First-principles data

optB88-vdW//rev-vdW-DF2 predicts that HCOOH* → COOH* + H* on Ru(0001) precovered with 5.9 O/nm² (in-plane cell area 1.02 nm²) (remark: the same calculation in rev-vdW-DF2 missed its lab check on clean surfaces' barriers; the barrier may be too high, as the path starts above the reactants' lowest state; any barrier to entering the layer is left out) has a saddle-point energy with respect to the gaseous reactant of -0.06 eV.